Simulation summary

Ti 5-atom cluster on the bare (001) face of tetragonal W2N (β-Mo2N-type), putative global minimum, unreacted with the surface
functional: DFT (PBEsol)
remark: the same calculation in r2SCAN+rVV10 missed its lab check; a larger cell may hold a lower, longer shape; rests on an intact structure that is metastable against reacting with the surface; the surface is metastable, as it has a lower form
average adatom–adatom binding energy per atom of the cluster, isolated-adatom reference (positive = attractive): 0.48 eV
reaction energy for cluster(N) → cluster(N−1) + isolated adatom, all adsorbed: 0.38 eV
excess energy per atom relative to the bulk metal: -0.14 eV
average binding energy per atom of the supported cluster, free-atom reference (positive = bound): 5.96 eV
E_3 + E_2 − EN (adsorbed clusters, N the total number of atoms): 1.21 eV

α-cristobalite SiO2(101) with 4.9 single silanols per nm², reaction O-HfBr3* + H → O-HfBr2* + HBr (ligand's removal by a hydrogen atom; following O-H* + HfBr4 → O-HfBr3* + HBr; the grafted Hf is bonded to one O and one OH of the surface), 1.63 nm² cell
functional: transition-state theory on ωB97M-V//r2SCAN+rVV10
remark: not checked against measurements; a lower path may exist; the products lie above the transition state
decadic logarithm of the rate per available site in 1/s, from the gas phase over the barrier, at 1 Torr and 100 °C: -5.4
decadic logarithm of the rate per available site in 1/s, from the gas phase over the barrier, at 1 Torr and 200 °C: -3.2
decadic logarithm of the rate per available site in 1/s, from the gas phase over the barrier, at 1 Torr and 300 °C: -1.8
decadic logarithm of the rate per available site in 1/s, from the gas phase over the barrier, at 1 Torr and 400 °C: -0.8

cyclo[C(CHCH2)CHCH(O)CHCHCH]* → cyclo[C(CCH2)CHCH(O)CHCHCH]* + H* on Mo(111)
functional: RPBE//rev-vdW-DF2
forward barrier Ea,fwd, referenced to the adsorbed reactant: 0.84 eV

bare (0001) face of ruthenium, bis(cyclopentadienyl)ruthenium adsorbed, 1.01 nm² surface unit cell, gas-phase pressure of 10 Pa
functional: transition-state theory on r2SCAN+rVV10
remark: crowded by its periodic images; the adsorbed molecule has a nearly broken bond
common logarithm of the fraction of sites occupied by the intact molecule at equilibrium at 250 °C, disregarding reactions: 0.0